First-principles data

We ran r²SCAN+rVV10 on W(110), with half a layer of O in threefold hollows (2×1), after adsorbing 14.2 Cl per nm² (1.13 nm² cell) (remark: a rebuilt layer, which a real surface needn't reach; from a provisional projection) and found that its mean Cl-W ICOHP (added Cl bonded to 1 W) is -5.18 eV and its mean Cl-W bond order ICOBI (added Cl bonded to 1 W) is 0.93.